First-principles data

* In4SbP3 in P-43m, +1.5% biaxial strain in the (001) plane: PET-OMAD-S (machine-learned potential) volume 27.9 Å³/atom
* alpha-aluminium fluoride in #167: RPBE computed band gap 7.30 eV; vs measured: band gap 11.0 eV (approximate value)
* FeCoNi2 in Pmma, -1.6% biaxial strain in the (001) plane: MACE-MPA-0 (machine-learned potential) volume 11.0 Å³/atom
* HfTa$_{3}$Si$_{4}$ in #59: SCAN computed band gap 0.00 eV
* WHfS$_{4}$ in #82: DFT (PBE) computed band gap 0.00 eV
* zirconium ditelluride in #164: DFT (LDA) volume 28.2 Å³/atom
* MgZn$_{2}$O$_{3}$ in #119, +1% biaxial strain in the (100) plane, other dimensions held: DFT (PBEsol) mean distance to the nearest neighbour 1.984 Å, shortest distance from Zn to its first shell of neighbours 1.988 Å, longest distance from Zn to its first shell of neighbours 1.993 Å
* Pb2CuS3 in P-6: DFT (PBE) density of states within about 0.2 eV of the Fermi level 0.766 states/eV per atom
* VSn$_{3}$S$_{4}$Se$_{4}$ in #164: DFT (LDA) computed band gap 0.00 eV
* ZrSn$_{2}$PtSe$_{8}$, two-dimensional structure, +2.25% biaxial strain in its plane: DFT (PBE) ionization energy 5.99 eV
* SnSi$_{7}$ in #6: DFT (r2SCAN) elastic Debye temperature 523.7 K
* Eu$_{5}$Ag$_{19}$B$_{6}$ in #191: PBE+U volume 18.7 Å³/atom